Calculated properties

the aqueous cleavage of the In-O bond of In(OH)2(H2O)-OIn(OH)2(H2O) (a cluster model of In2O3) by acetic acid, 3 further explicit waters, etchant at 1 mol/L, a path on which the metal first binds the new group
functional: r2SCAN-D4/SMD//B3LYP-D4
remark: this method missed its lab check; the metal has fewer neighbors than in many solids, so may react far more easily than its film; the metal may hold too few waters; ωB97M-V's barriers on metals are below measured ones; forms with a further bridge, which can be much lower, were left out
activation free energy at 25 °C (largest rise from the reactants or any earlier minimum, on or off the pathway): 44.8 kJ mol⁻¹
common logarithm of the transition-state theory (TST) rate per bond per second in 1 molar etchant at 25 °C: 4.9

amorphous InGaZnO4, O atom (bonded to 2 Ga and 1 Zn at 1.84 to 1.93 Å), quenched, defect-free, sample ID 4
functional: r2SCAN with semicore states
remark: such values missed their lab check; a learned potential made the glass
¹⁷O quadrupolar coupling constant C_Q: 3.72 MHz

Mo cluster with 5 atoms on θ-TaN(0001), the next N sites being fully occupied by NH, best structure from the search, no reaction with the substrate
functional: RPBE
remark: the same calculation in r2SCAN+rVV10 missed its lab check; a much lower form may have been missed; rests on an intact structure that is metastable against reacting with the surface; an idealized termination
E_b = [n E_adatom/slab − E_cluster/slab − (n − 1) E_slab]/n: 1.07 eV
energy required to detach a single atom from the cluster onto the bare surface as an isolated adatom: 1.32 eV
energy per atom relative to the bulk metal: 2.45 eV
energy released per atom on forming the adsorbed cluster from free gas-phase atoms (positive if exothermic): 3.20 eV
fragmentation energy, N → 3 + 2 atoms, both fragments adsorbed: 1.69 eV

C on S's site beside a vacancy of S across the layer in free-standing monolayer 2H-WS2
functional: HSE06 hybrid DFT
remark: such sites, shapes and spins missed their lab check
total magnetic moment (spin only) in charge state +1: 1 Bohr magnetons
nearest-neighbor distance of the C atom (to W) in the +1 charge state: 1.94 angstrom
Q_B(C) at q = +1: -1.37 e
total magnetic moment (spin only) in charge state 0: 0.0 Bohr magnetons
nearest-neighbor distance of the C atom (to W) in the 0 charge state: 1.96 angstrom
Q_B(C) at q = 0: -1.34 e

reaction Mo(OH)* + H* → Mo* + H2O* on Mo/Si-terminated tetragonal MoSi2(110)
functional: r2SCAN+rVV10//rev-vdW-DF2
remark: the same calculation in rev-vdW-DF2 missed its lab check; the saddle is only one stage's, and another may be higher; DFT didn't follow the whole path
energy barrier measured from the isolated adsorbed reactants: 1.55 eV

monoclinic HfO2 in P21/c, Ir on Hf's site, net spin 0 μB at charge -5 and 1 μB at charge -6, in a metastable form at charge -5
functional: HISS
remark: the same atoms are lower as another defect; an unsure charge correction; this method missed its lab check
(5-/6-) defect level above the top of the valence band: 6.31 eV
(5-/6-) defect level below the bottom of the conduction band: 0.26 eV

the gas-phase ion-pair formation e⁻ + Nb(O)H2 → NbH2⁺ (rearranged) + O⁻ + e⁻
functional: ωB97M-V//ωB97X-D3(BJ)
remark: not checked against measurements; unsure, as CCSD(T) disagrees
0 K thermochemical limit for the reaction: 13.20 eV

rutile TiO2, nickel interstitial (Ni_i)
functional: r2SCAN with HSE06 band edges
remark: a lower state may be missing; such peaks were too low in GaN
peak emission energy E_em for electron capture at charge +3 (if radiative): 1.02 eV

amorphous Ga2O3, O atom (bonded to 3 Ga; 3.18 Å from the defect) at interstitial H (charge -1; as H on metal; nearest metals Ga at 1.6 Å, Ga at 2.2 Å, Ga at 2.5 Å, Ga at 2.6 Å and Ga at 3.2 Å)
functional: LAK on r2SCAN geometries
remark: such values missed their lab check; a learned potential made the glass; usually not the lowest form at this charge; includes a lasting rearrangement of the glass
¹⁷O quadrupolar coupling constant C_Q: 3.87 MHz

reaction MoOFCl(g) + e⁻ → MoOF⁻(g) + Cl(g)
functional: B2GP-PLYP-D3(BJ)//ωB97X-D3(BJ)
remark: not checked against measurements
0 K thermochemical limit for the reaction: 3.08 eV

gas-phase reaction Al(CH2SiMe3)Cl2 → AlCl2 + CH2SiMe3
functional: PBE0-D3(BJ)
remark: not checked against measurements
bond dissociation enthalpy, ΔH_298: 346.5 kJ mol⁻¹
ΔS(298 K, 1 bar) for the reaction: 193 J/(mol K)

bixbyite In2O3, fluorine–fluorine complex (F_i–F_i), charge -1, spin 1/2, about C1 symmetry, nucleus: In with 1 F at 2.16 Å and 6 O at 2.16 to 2.26 Å, 2.16 Å from the atom with the most spin
functional: r2SCAN on HSE06 geometries
remark: the isotropic part lacks core polarization
indium-115 isotropic HFC constant: -70.2 MHz
anisotropic ¹¹⁵In hyperfine interaction constant b (A∥ = a + 2b): -1.61 MHz